HSE06 on r2SCAN geometries gives an O atom (bonded to 3 In and 1 Zn; 3.27 Å from the defect) at an O vacancy holding two H (charge 0; as two H on metals; the missing O was bonded to 2 In and 1 Ga; nearest metals Ga at 1.8 Å, In at 2.3 Å, In at 2.4 Å, Ga at 3.2 Å and Ga at 3.4 Å) in low-density amorphous InGaZnO₄ (5.24 g/cm³) (remark: such values missed their lab check; a learned potential made the glass; the sign means little, as η is near 1) a nuclear quadrupole coupling constant C_Q of ¹⁷O of -2.58 MHz.

PBEsol on HSE06 geometries gives carbon at the oxygen position neighboring carbon at the oxygen position in α-quartz silica [No. 154] (charge +1, spin 1/2, about C1 symmetry, nucleus: O with 2 Si at 1.57 to 1.64 Å, 2.87 Å from the atom with the most spin) (remark: this charge is never the stable one) an isotropic ¹⁷O HFCC of -1.55 MHz, an anisotropic ¹⁷O hyperfine coupling constant b (A∥ = a + 2b) of -7.35 MHz, a ¹⁷O quadrupole coupling constant of -4.61 MHz and an atomic spin population (Voronoi partitioning) of 0.043 electrons.